Simulation summary

## gas-phase dissociative ionization e⁻ + AlMe(dmae) → AlMe⁺ + dmae + 2 e⁻, dmae: 2-dimethylaminoethoxo
CCSD(T)//ωB97X-D3(BJ) results
remark: not checked against measurements
thermodynamic threshold energy at 0 K: 12.01 eV

## a-In-Zn-O (cation ratio In:Zn = 1:3), Zn atom (bonded to 4 O; 3.82 Å from the defect) at an O vacancy (charge +2; the missing O was bonded to 1 In and 3 Zn; nearest metals Zn at 2.3 Å, Zn at 2.3 Å, Zn at 2.5 Å, In at 2.5 Å and Zn at 3.1 Å)
LAK on r²SCAN geometries results
remark: such values missed their lab check; a learned potential made the glass; includes a lasting rearrangement of the glass
C_Q (e²qQ/h) of ⁶⁷Zn: 23.7 MHz

## a-Ga-Zn-O (cation ratio Ga:Zn = 1:1), 36 Ga atoms, quenched, defect-free, sample ID 6
r²SCAN results
remark: such values missed their lab check; a learned potential made the glass
all-site mean magnitude of C_Q (eQV_zz/h) for ⁷¹Ga: 15.0 MHz
average absolute nuclear quadrupole coupling constant (C_Q) of ⁷¹Ga for the 32 sites with 4-fold oxygen coordination: 15.2 MHz
average absolute nuclear quadrupole coupling constant (C_Q) of ⁷¹Ga for the 4 sites with 5-fold oxygen coordination: 13.5 MHz

## non-crystalline In–Ga–Zn oxide with [In]:[Ga]:[Zn] = 10:1:1, O atom (bonded to 3 In and 1 Zn; 2.90 Å from the defect) at interstitial H (charge +1; as a hydroxyl; nearest metals In at 2.5 Å, In at 2.6 Å, In at 2.6 Å, In at 2.7 Å and In at 3.2 Å)
HSE06 on r²SCAN geometries results
remark: such values missed their lab check; a learned potential made the glass
C_Q(¹⁷O): 2.61 MHz